Calculated properties

## CuNi2Co2 [R3m], +1.5% biaxial strain in the (0001) plane
LDA results
density of states within about 0.2 eV of the Fermi level: 1.073 states/eV per atom
spin polarisation near the Fermi level: -68.90 %
largest spin moment on one atom: 1.637 μB
energy relative to the unstrained cell: 6.287 meV/atom

## NiCo2Ir [P2_1/m]
PBEsol results
density of states within about 0.2 eV of the Fermi level: 1.284 states/eV per atom
spin polarisation near the Fermi level: -21.60 %
largest spin moment on one atom: 1.639 μB

## TaGaSe4 [P2/m]
PBE+D3(BJ) results
density of states within about 0.2 eV of the Fermi level: 0.301 states/eV per atom

## dinickel silicide [Fm-3m]
LDA results
density of states within about 0.2 eV of the Fermi level: 0.596 states/eV per atom
mean Fermi velocity: 4.907 10⁵ m/s

## C40 tantalum disilicide, -2.25% biaxial strain in the (11-20) plane
LDA results
density of states within about 0.2 eV of the Fermi level: 0.317 states/eV per atom

## TiIr2PtSi4 [Pm]
LDA results
density of states within about 0.2 eV of the Fermi level: 0.471 states/eV per atom

## VMoP2Br2 [P-6m2]
LAK results
density of states within about 0.2 eV of the Fermi level: 0.933 states/eV per atom

## PtCoNi2Si4 [Pm]
LDA results
density of states within about 0.2 eV of the Fermi level: 0.287 states/eV per atom

## Cu3Au-type PtNi3
PBEsol results
density of states within about 0.2 eV of the Fermi level: 1.628 states/eV per atom
spin polarisation near the Fermi level: -64.36 %
largest spin moment on one atom: 0.679 μB

## Ga3Te [Fm-3m]
LDA results
density of states within about 0.2 eV of the Fermi level: 0.538 states/eV per atom

## Ni6CoPt [P4/mmm]
PBEsol results
density of states within about 0.2 eV of the Fermi level: 1.528 states/eV per atom
spin polarisation near the Fermi level: -72.46 %
largest spin moment on one atom: 1.828 μB

## Ba2Ge2Se3Te3 [Cm]
AM05 results
density of states within about 0.2 eV of the Fermi level: 0.347 states/eV per atom

## NiTiSi4 [R-3m], +0.5% uniaxial strain along [11-20]
LDA results
density of states within about 0.2 eV of the Fermi level: 0.337 states/eV per atom
energy relative to the unstrained cell: 0.191 meV/atom
uniaxial stress, positive in tension: 0.805 GPa

## NiCoSi2 [Pmn2_1], +1% biaxial strain in the (001) plane
LDA results
density of states within about 0.2 eV of the Fermi level: 0.327 states/eV per atom
energy relative to the unstrained cell: 2.501 meV/atom
mean in-plane stress, positive in tension: 3.446 GPa

## NiPt3GeSi3 [Pm], +2% uniaxial strain along [100], other dimensions held
r2SCAN results
density of states within about 0.2 eV of the Fermi level: 0.260 states/eV per atom

## thorium hexaboride [Pm-3m]
optB86b-vdW results
density of states within about 0.2 eV of the Fermi level: 0.232 states/eV per atom